Relaxed structures from a DFT study of Bi on Si's site at the perfect screw dislocation in Si (Fd-3m)

They can include metastable forms and reference structures, such as a clean host or a free molecule. Learned potentials proposed many of the starting structures, and made any amorphous part.

The defect in the dipole's cell (BiSi575, charge -1), relaxed in r2SCAN:
576
Lattice="20.3435 -18.8596 1.9249 19.8426 18.8596 -1.9245 0 0 15.3992" pbc="T T T"
Si 28.885 9.826 -0.941
Si 13.285 8.963 -0.696
Si 26.653 9.077 -0.724
Si 13.278 6.608 -0.628
Si 15.508 9.761 -0.559
Si 24.412 13.01 -0.573
Si 17.763 5.871 -0.463
Si 24.435 5.927 -0.524
Si 19.974 9.036 -0.495
Si 22.194 9.844 -0.533
Si 15.511 12.116 -0.534
Si 22.19 12.202 -0.487
Si 17.726 12.927 -0.454
Si 19.981 6.68 -0.449
Si 17.788 3.518 -0.32
Si 17.707 15.282 -0.328
Si 19.917 16.101 -0.3
Si 19.852 18.452 -0.051
Si 15.733 0.362 -0.028
Si 39.065 0.378 0
Si 13.568 -0.452 0.05
Si 5.593 0.444 0.082
Si 28.807 0.534 0.288
Si 24.648 -3.505 0.388
Si 13.502 -2.81 0.363
Si 5.484 2.787 0.36
Si 34.754 3.566 0.359
Si 26.871 -2.699 0.523
Si 11.317 -3.698 0.649
Si 7.715 3.509 0.608
Si 11.304 -6.017 0.726
Bi 32.313 2.57 0.708
Si 7.708 5.883 0.702
Si 29.145 -6.675 0.83
Si 30.005 6.686 0.878
Si 30.014 9.043 0.939
Si 9.923 6.651 1.048
Si 9.925 9.014 0.965
Si 9.051 -6.678 1.052
Si 31.362 -5.908 1.172
Si 27.756 6.009 1.189
Si 12.162 9.757 1.185
Si 25.544 9.852 1.247
Si 31.359 -3.534 1.258
Si 12.201 2.679 1.349
Si 27.734 3.69 1.26
Si 14.408 5.843 1.343
Si 25.545 12.216 1.304
Si 6.763 -2.66 1.379
Si 16.633 6.639 1.436
Si 23.321 6.707 1.41
Si 16.629 8.993 1.383
Si 23.317 9.064 1.375
Si 18.848 9.802 1.428
Si 14.391 12.888 1.382
Si 4.546 -3.486 1.498
Si 33.608 -2.857 1.507
Si 25.553 2.795 1.536
Si 14.422 3.485 1.491
Si 21.103 5.9 1.483
Si 18.842 12.157 1.466
Si 21.059 12.965 1.46
Si 10.283 -0.547 1.604
Si 18.911 2.731 1.637
Si 21.121 3.544 1.617
Si 21.032 15.319 1.598
Si 33.491 -0.527 1.786
Si 25.506 0.436 1.837
Si 23.34 -0.383 1.915
Si 2.197 0.416 1.904
Si 12.403 0.355 1.884
Si 18.989 0.382 1.903
Si 35.696 0.356 1.882
Si 16.781 -0.433 1.954
Si 6.673 -0.337 2.029
Si 19.162 -16.131 2.18
Si 21.37 -15.309 2.201
Si 21.282 -3.538 2.206
Si 16.831 -2.785 2.187
Si 23.493 -2.724 2.25
Si 21.345 -12.953 2.336
Si 19.093 -6.692 2.34
Si 21.311 -5.89 2.348
Si 14.618 -3.588 2.293
Si 35.692 2.7 2.282
Si 4.36 3.576 2.286
Si 16.901 -12.192 2.383
Si 23.563 -12.148 2.409
Si 16.885 -9.839 2.433
Si 23.565 -9.79 2.44
Si 19.105 -9.045 2.384
Si 14.63 -5.942 2.425
Si 14.677 -12.971 2.475
Si 25.793 -6.627 2.509
Si 10.153 -2.769 2.516
Si 12.409 -9.086 2.634
Si 25.785 -8.983 2.575
Si 12.414 -6.737 2.639
Si 28.045 -3.49 2.569
Si 28.03 -5.861 2.693
Si 8.812 2.868 2.655
Si 28.806 0.579 2.819
Si 31.118 5.98 2.79
Si 8.707 0.562 2.931
Si 30.968 3.673 2.892
Si 28.886 9.842 2.92
Si 7.932 -5.86 3.042
Si 11.058 5.848 3.041
Si 32.512 -6.752 3.096
Si 7.944 -3.492 3.157
Si 30.257 -2.765 3.202
Si 28.791 2.887 3.167
Si 11.059 3.482 3.183
Si 13.283 6.632 3.227
Si 26.655 6.723 3.173
Si 13.279 8.993 3.159
Si 26.658 9.079 3.155
Si 24.434 5.933 3.336
Si 15.509 9.768 3.293
Si 22.193 9.836 3.314
Si 15.505 12.121 3.319
Si 24.41 12.999 3.266
Si 34.731 -3.621 3.431
Si 17.758 5.861 3.383
Si 19.976 6.673 3.396
Si 19.972 9.028 3.351
Si 22.19 12.193 3.359
Si 17.721 12.936 3.397
Si 36.933 -2.79 3.535
Si 3.397 -2.719 3.479
Si 15.562 2.696 3.473
Si 17.778 3.507 3.524
Si 24.444 3.578 3.464
Si 17.7 15.294 3.526
Si 22.237 2.765 3.565
Si 19.911 16.104 3.556
Si 26.77 -0.333 3.714
Si 3.241 -0.378 3.819
Si 36.872 -0.433 3.763
Si 15.606 0.354 3.829
Si 22.293 0.415 3.829
Si 32.499 0.367 3.806
Si 39.082 0.381 3.825
Si 19.83 18.453 3.822
Si 13.38 -0.459 3.932
Si 20.103 -0.404 3.857
Si 5.405 0.439 3.9
Si 22.495 -16.095 4.101
Si 17.952 -3.568 4.127
Si 20.164 -2.755 4.102
Si 30.387 -0.543 4.123
Si 18.059 -15.348 4.154
Si 24.64 -3.486 4.236
Si 13.489 -2.802 4.212
Si 5.471 2.796 4.211
Si 34.51 3.495 4.242
Si 18.006 -12.989 4.288
Si 24.685 -12.93 4.336
Si 20.226 -12.18 4.272
Si 20.222 -9.821 4.311
Si 15.755 -6.72 4.339
Si 22.44 -6.657 4.298
Si 17.974 -5.922 4.259
Si 15.757 -9.074 4.375
Si 22.444 -9.017 4.351
Si 24.663 -5.849 4.39
Si 26.86 -2.663 4.351
Si 13.537 -12.222 4.461
Si 26.908 -12.15 4.505
Si 13.536 -9.871 4.516
Si 26.911 -9.795 4.516
Si 11.257 -3.522 4.463
Si 32.291 2.675 4.472
Si 7.656 3.685 4.494
Si 11.263 -5.896 4.563
Si 7.668 6.004 4.567
Si 29.15 -6.683 4.682
Si 29.14 -9.043 4.76
Si 29.993 6.726 4.766
Si 9.929 9.025 4.815
Si 30.002 9.072 4.811
Si 9.046 -6.658 4.912
Si 9.92 6.667 4.892
Si 31.402 -6.018 5.004
Si 31.419 -3.696 5.07
Si 27.788 5.905 5.062
Si 12.159 9.775 5.059
Si 25.528 9.876 5.097
Si 6.773 -2.693 5.199
Si 12.212 2.648 5.226
Si 27.739 3.53 5.194
Si 14.408 5.828 5.19
Si 16.633 8.984 5.228
Si 23.311 9.066 5.227
Si 25.53 12.229 5.158
Si 14.388 12.906 5.232
Si 4.553 -3.503 5.335
Si 33.608 -2.814 5.344
Si 14.431 3.467 5.345
Si 21.095 5.904 5.333
Si 16.633 6.629 5.285
Si 23.312 6.709 5.263
Si 18.851 9.799 5.274
Si 18.848 12.157 5.309
Si 21.068 12.967 5.306
Si 25.531 2.79 5.413
Si 21.047 15.323 5.441
Si 8.69 0.533 5.452
Si 18.903 2.733 5.484
Si 21.112 3.549 5.466
Si 33.662 -0.453 5.648
Si 6.571 -0.37 5.733
Si 18.969 0.382 5.729
Si 25.684 0.444 5.663
Si 35.826 0.361 5.747
Si 16.779 -0.435 5.758
Si 23.462 -0.376 5.76
Si 2.194 0.413 5.803
Si 12.3 0.324 5.878
Si 19.183 -16.129 6.037
Si 16.825 -2.784 6.027
Si 21.388 -15.314 6.053
Si 14.614 -3.59 6.139
Si 21.289 -3.532 6.061
Si 23.505 -2.719 6.109
Si 35.667 2.701 6.098
Si 4.36 3.575 6.143
Si 21.353 -12.958 6.185
Si 16.881 -12.21 6.235
Si 19.098 -9.051 6.236
Si 19.093 -6.694 6.194
Si 21.313 -5.888 6.2
Si 14.658 -13.01 6.342
Si 23.571 -12.153 6.259
Si 16.875 -9.852 6.284
Si 23.566 -9.798 6.289
Si 14.63 -5.942 6.268
Si 25.793 -9.015 6.418
Si 12.406 -6.72 6.443
Si 25.788 -6.652 6.352
Si 28.014 -3.499 6.393
Si 8.821 2.755 6.36
Si 12.402 -9.074 6.462
Si 28.013 -5.867 6.536
Si 10.162 -2.879 6.51
Si 31.111 3.496 6.482
Si 30.365 -0.57 6.646
Si 31.128 5.866 6.595
Si 10.266 -0.573 6.784
Si 28.876 9.849 6.781
Si 7.916 -5.855 6.903
Si 30.264 -2.88 6.913
Si 11.041 5.844 6.883
Si 32.506 -6.73 6.989
Si 7.914 -3.492 7.037
Si 11.029 3.477 7.004
Si 26.642 6.738 6.983
Si 13.285 8.961 7
Si 26.648 9.086 6.983
Si 28.901 2.763 7.098
Si 13.278 6.607 7.069
Si 15.51 9.756 7.132
Si 24.413 13.01 7.128
Si 17.763 5.869 7.237
Si 24.429 5.931 7.181
Si 19.974 9.036 7.204
Si 22.194 9.844 7.167
Si 15.514 12.109 7.152
Si 22.19 12.201 7.213
Si 17.727 12.925 7.241
Si 34.715 -3.599 7.272
Si 3.419 -2.721 7.321
Si 15.578 2.704 7.332
Si 24.42 3.576 7.326
Si 19.98 6.68 7.25
Si 36.924 -2.788 7.394
Si 22.218 2.764 7.415
Si 17.788 3.517 7.38
Si 17.71 15.28 7.366
Si 19.919 16.098 7.396
Si 32.406 0.327 7.529
Si 22.286 0.411 7.636
Si 19.856 18.449 7.642
Si 3.373 -0.378 7.675
Si 20.08 -0.406 7.684
Si 26.665 -0.371 7.706
Si 36.87 -0.437 7.664
Si 15.734 0.363 7.672
Si 39.06 0.382 7.7
Si 13.569 -0.451 7.75
Si 5.596 0.443 7.779
Si 20.153 -2.756 7.948
Si 22.494 -16.093 7.966
Si 18.037 -15.34 7.984
Si 17.942 -3.566 7.973
Si 28.785 0.532 7.984
Si 18.011 -12.986 8.132
Si 20.229 -12.18 8.117
Si 22.437 -6.665 8.147
Si 17.964 -5.922 8.108
Si 24.644 -3.507 8.088
Si 13.503 -2.808 8.064
Si 5.489 2.786 8.058
Si 34.519 3.47 8.085
Si 24.688 -12.93 8.196
Si 20.221 -9.825 8.159
Si 15.749 -9.079 8.224
Si 22.442 -9.021 8.198
Si 15.745 -6.723 8.19
Si 24.66 -5.865 8.237
Si 26.865 -2.699 8.226
Si 32.3 2.643 8.24
Si 13.518 -12.223 8.306
Si 7.719 3.509 8.307
Si 26.903 -12.13 8.403
Si 13.519 -9.86 8.362
Si 26.908 -9.78 8.393
Si 11.303 -6.011 8.43
Si 11.317 -3.694 8.351
Si 7.709 5.883 8.401
Si 29.146 -6.672 8.528
Si 29.144 -9.036 8.611
Si 30.013 6.68 8.582
Si 30.017 9.039 8.644
Si 9.924 6.65 8.746
Si 9.925 9.012 8.663
Si 9.047 -6.66 8.765
Si 31.362 -5.907 8.868
Si 27.761 6.007 8.888
Si 12.161 9.754 8.881
Si 31.36 -3.534 8.955
Si 12.201 2.679 9.049
Si 27.744 3.686 8.967
Si 14.408 5.843 9.042
Si 25.54 9.856 8.953
Si 25.543 12.22 9.007
Si 6.764 -2.66 9.079
Si 16.632 6.638 9.134
Si 23.318 6.71 9.115
Si 16.629 8.993 9.079
Si 23.314 9.067 9.078
Si 18.848 9.801 9.126
Si 14.394 12.876 9.062
Si 4.547 -3.486 9.199
Si 33.595 -2.818 9.199
Si 25.559 2.794 9.241
Si 14.422 3.486 9.191
Si 21.1 5.901 9.185
Si 18.842 12.156 9.163
Si 21.059 12.964 9.159
Si 10.283 -0.545 9.305
Si 18.905 2.731 9.341
Si 21.111 3.545 9.323
Si 21.032 15.317 9.296
Si 33.477 -0.474 9.474
Si 25.499 0.433 9.542
Si 23.335 -0.385 9.617
Si 2.2 0.415 9.6
Si 12.403 0.356 9.584
Si 18.987 0.382 9.604
Si 35.699 0.353 9.593
Si 16.781 -0.433 9.655
Si 6.673 -0.337 9.728
Si 19.154 -16.126 9.879
Si 21.365 -15.308 9.9
Si 21.277 -3.543 9.906
Si 16.831 -2.786 9.887
Si 23.488 -2.728 9.949
Si 21.345 -12.953 10.035
Si 19.087 -6.702 10.039
Si 21.305 -5.897 10.047
Si 14.618 -3.588 9.993
Si 35.652 2.698 9.958
Si 4.363 3.575 9.982
Si 16.877 -12.222 10.08
Si 23.563 -12.149 10.108
Si 16.872 -9.863 10.13
Si 23.564 -9.792 10.139
Si 19.094 -9.059 10.083
Si 14.63 -5.942 10.126
Si 14.653 -13.027 10.175
Si 25.79 -6.632 10.208
Si 10.152 -2.765 10.219
Si 12.41 -9.085 10.335
Si 25.784 -8.987 10.274
Si 12.414 -6.737 10.339
Si 28.039 -3.5 10.267
Si 31.154 3.479 10.285
Si 28.027 -5.868 10.392
Si 8.812 2.868 10.355
Si 31.149 5.848 10.432
Si 28.803 0.558 10.504
Si 8.707 0.563 10.632
Si 28.888 9.84 10.617
Si 7.929 -5.849 10.75
Si 11.057 5.848 10.741
Si 32.512 -6.757 10.79
Si 28.903 2.864 10.804
Si 7.943 -3.484 10.863
Si 30.251 -2.786 10.9
Si 11.059 3.483 10.883
Si 13.282 6.632 10.927
Si 26.66 6.719 10.871
Si 13.278 8.993 10.858
Si 26.659 9.077 10.855
Si 24.436 5.932 11.035
Si 15.508 9.767 10.988
Si 22.189 9.838 11.015
Si 15.506 12.119 11.01
Si 24.407 13.002 10.968
Si 34.737 -3.64 11.096
Si 17.755 5.864 11.085
Si 19.974 6.675 11.098
Si 19.969 9.03 11.052
Si 22.186 12.195 11.06
Si 17.721 12.932 11.095
Si 36.936 -2.799 11.228
Si 3.397 -2.719 11.179
Si 15.558 2.696 11.174
Si 17.773 3.509 11.227
Si 24.443 3.577 11.161
Si 17.7 15.287 11.223
Si 22.236 2.764 11.264
Si 19.91 16.101 11.253
Si 26.77 -0.344 11.412
Si 3.241 -0.379 11.518
Si 36.888 -0.445 11.458
Si 32.508 0.33 11.524
Si 15.605 0.355 11.529
Si 22.292 0.414 11.531
Si 39.092 0.375 11.519
Si 19.833 18.45 11.521
Si 13.379 -0.459 11.632
Si 20.102 -0.406 11.558
Si 5.405 0.438 11.599
Si 22.499 -16.095 11.795
Si 18.029 -15.35 11.839
Si 17.951 -3.571 11.826
Si 20.162 -2.757 11.802
Si 30.384 -0.569 11.809
Si 24.634 -3.493 11.934
Si 13.489 -2.802 11.912
Si 5.47 2.796 11.909
Si 34.519 3.486 11.942
Si 18.003 -12.993 11.983
Si 24.686 -12.932 12.035
Si 20.223 -12.183 11.97
Si 20.218 -9.825 12.01
Si 22.441 -9.021 12.049
Si 15.753 -6.727 12.038
Si 22.437 -6.662 11.996
Si 17.972 -5.926 11.959
Si 26.853 -2.675 12.047
Si 13.534 -12.24 12.148
Si 15.754 -9.084 12.072
Si 24.659 -5.856 12.089
Si 32.306 2.65 12.102
Si 26.908 -12.153 12.204
Si 13.535 -9.886 12.212
Si 26.91 -9.799 12.215
Si 11.257 -3.522 12.163
Si 7.655 3.685 12.194
Si 11.263 -5.896 12.263
Si 7.667 6.003 12.267
Si 29.147 -6.692 12.381
Si 30.018 6.667 12.416
Si 29.139 -9.049 12.459
Si 9.929 9.023 12.516
Si 30.014 9.028 12.481
Si 9.046 -6.658 12.612
Si 9.92 6.666 12.593
Si 31.401 -6.033 12.702
Si 27.803 5.887 12.749
Si 31.417 -3.716 12.765
Si 27.79 3.51 12.839
Si 12.159 9.773 12.76
Si 25.529 9.874 12.796
Si 6.77 -2.688 12.901
Si 12.21 2.649 12.927
Si 14.407 5.83 12.89
Si 16.629 8.991 12.93
Si 23.311 9.067 12.926
Si 25.53 12.228 12.857
Si 14.394 12.889 12.932
Si 4.551 -3.501 13.037
Si 33.63 -2.89 13.019
Si 14.429 3.468 13.046
Si 21.095 5.904 13.032
Si 16.631 6.634 12.986
Si 23.312 6.71 12.962
Si 18.849 9.801 12.976
Si 18.846 12.158 13.012
Si 21.065 12.969 13.008
Si 25.563 2.785 13.086
Si 21.042 15.325 13.142
Si 8.688 0.533 13.153
Si 18.902 2.733 13.183
Si 21.112 3.549 13.164
Si 33.722 -0.557 13.285
Si 6.569 -0.368 13.435
Si 35.85 0.344 13.44
Si 18.968 0.382 13.429
Si 25.693 0.44 13.359
Si 16.778 -0.436 13.458
Si 23.467 -0.377 13.459
Si 2.195 0.412 13.502
Si 12.299 0.324 13.578
Si 19.184 -16.134 13.711
Si 21.387 -15.316 13.74
Si 16.824 -2.785 13.727
Si 14.614 -3.593 13.838
Si 21.289 -3.533 13.76
Si 23.506 -2.72 13.808
Si 35.718 2.694 13.763
Si 4.356 3.573 13.841
Si 21.352 -12.961 13.881
Si 16.881 -12.214 13.933
Si 19.097 -9.052 13.936
Si 19.092 -6.696 13.893
Si 21.313 -5.889 13.899
Si 14.659 -13.017 14.033
Si 23.569 -12.158 13.958
Si 16.875 -9.856 13.983
Si 23.562 -9.803 13.988
Si 14.63 -5.947 13.965
Si 25.788 -9.024 14.117
Si 12.406 -6.727 14.14
Si 25.781 -6.664 14.052
Si 27.995 -3.527 14.085
Si 8.819 2.755 14.061
Si 31.052 3.519 14.053
Si 12.404 -9.084 14.154
Si 28.003 -5.887 14.235
Si 10.161 -2.88 14.209
Si 30.332 -0.628 14.321
Si 31.132 5.871 14.288
Si 10.265 -0.574 14.483
Si 7.915 -5.856 14.601
Si 30.242 -2.924 14.607
Si 11.04 5.844 14.584
Si 32.507 -6.733 14.691
Si 7.913 -3.492 14.736
Si 11.027 3.477 14.705
Si 26.65 6.728 14.671
Si 28.891 2.761 14.784
Si 34.726 -3.624 14.973
Si 3.415 -2.72 15.022
Si 15.578 2.704 15.032
Si 24.439 3.572 15.005
Si 36.927 -2.796 15.093
Si 32.45 0.025 15.139
Si 22.23 2.764 15.105
Si 22.289 0.411 15.333
Si 3.37 -0.377 15.377
Si 20.082 -0.406 15.383
Si 26.681 -0.369 15.404
Si 36.877 -0.446 15.365
Si 20.155 -2.755 15.648
Si 22.489 -16.094 15.66
Si 18.073 -15.341 15.669
Si 17.943 -3.565 15.673
Si 18.013 -12.985 15.83
Si 20.231 -12.179 15.815
Si 22.439 -6.663 15.847
Si 17.965 -5.92 15.807
Si 24.686 -12.931 15.896
Si 20.224 -9.823 15.858
Si 15.752 -9.079 15.923
Si 22.444 -9.02 15.897
Si 15.745 -6.722 15.888
Si 24.662 -5.864 15.936
Si 13.522 -12.223 15.996
Si 26.902 -12.132 16.104
Si 13.52 -9.859 16.059
Si 26.907 -9.782 16.093
Si 29.143 -9.038 16.312
